Task: estimate the r2SCAN+rVV10 result for a single Cu adatom on Mo(110), with half a layer of O in threefold hollows (2×1).
Answer: adatom–Mo bond length (shortest) at the lowest-barrier diffusion transition state 2.46 angstrom, Δz from the clean surface's topmost atom, at the saddle point of the hop with the lowest activation energy 0.99 angstrom, net atomic charge from Bader analysis at the saddle of the easiest hop 0.04 e and unsigned Hirshfeld spin moment of the adatom in the transition state for the easiest hop 0.00 Bohr magnetons